Calculated properties

* La3As2S in P-3m1, (10-10) surface, 11.1 Å film: optPBE-vdW vacuum work function 3.62 eV
* (001)-oriented Au4Si surface in C2221, #20, slab thickness = 7.8 Å: r²SCAN+SOC (remark: doubtful) vacuum work function 4.98 eV
* HfIn2, slab model of the (010) surface, ≈14-Å-thick layer: optB86b-vdW vacuum work function 4.07 eV
* Sr2Pd2Ga, (100) film, about 10 Å thick (on the ordered crystal's own axes), with Eu for the outermost Sr: DFT (PBEsol) vacuum work function 2.96 eV
* (100)-oriented IrAl3 surface in P42/mnm, #136, slab thickness = 16.3 Å: r2SCAN meta-GGA vacuum work function 4.57 eV
* Co2Pt4CuAl in Cm, (010) surface, 5.4 Å film: DFT (PBEsol) vacuum work function 4.89 eV
* (110)-oriented HfFeRhAl surface in F-43m, #216, slab thickness = 4.3 Å: DFT (PBEsol) vacuum work function 4.22 eV
* Au2Al, slab model of the (001) surface, ~11 Å thick, outermost Au replaced by Ag: optPBE-vdW vacuum work function 4.24 eV
* Sc4C2F3 in P-3m1, #164, two-dimensional structure, 1-layer-thick film: HSE06+D3(BJ) vacuum work function 3.46 eV
* Zr2TaSe6, neutral tantalum on the zirconium site (TaZr) in a sheet, 36 atoms per supercell: DFT (PBEsol) vacuum work function 5.06 eV
* (101)-oriented BaCa surface in P4/nmm, #129, slab thickness = 8.3 Å: DFT (PBEsol) vacuum work function 2.60 eV
* (100)-oriented Zr4Ag3 surface in I4/mmm, #139, slab thickness = 6.7 Å: r2SCAN meta-GGA vacuum work function 3.39 eV
* (001)-oriented SrCa2Ir surface in Cmcm, #63, slab thickness = 13.8 Å: DFT-LDA vacuum work function 1.77 eV
* (10-10)-oriented ZrRhGa surface in P-62m, #189, slab thickness = 12.5 Å: DFT (PBEsol) vacuum work function 4.10 eV
* (10-10)-oriented Nb2V3Al surface in P63/mmc, #194, slab thickness = 4.2 Å: r2SCAN meta-GGA vacuum work function 3.57 eV
* Mg2Ga in P-62m, (10-10) surface, 9.4 Å film: vdW-DF2 vacuum work function 3.66 eV
* dititanium carbide (Ti2C) in Pnma, #62, (100) slab, slab thickness = 14.9 Å: r2SCAN meta-GGA vacuum work function 2.58 eV
* PdAuBi6 in R-3, (11-20) surface, 7.0 Å film: HISS (remark: doubtful) vacuum work function 4.31 eV
* CuSn2 in Pnma, (100) surface, 8.0 Å film: r²SCAN+SOC vacuum work function 4.27 eV
* (100)-oriented TaCo2B4 surface in Immm, #71, slab thickness = 7.6 Å: r2SCAN meta-GGA vacuum work function 5.20 eV
* Au3In in Pmmn, (001) surface, 20.5 Å film: r2SCAN meta-GGA vacuum work function 4.64 eV
* SrNi2Ga2, (101) film, about 12 Å thick (on the ordered crystal's own axes), with Al for the outermost Ga: HSE06 hybrid DFT vacuum work function 4.08 eV
* (100)-oriented SrAgCu surface in I-4m2, #119, slab thickness = 8.5 Å: DFT (PBEsol) vacuum work function 3.19 eV
* (110)-oriented Y4AgAl3 surface in P4/mmm, #123, slab thickness = 12.6 Å: r2SCAN meta-GGA vacuum work function 3.49 eV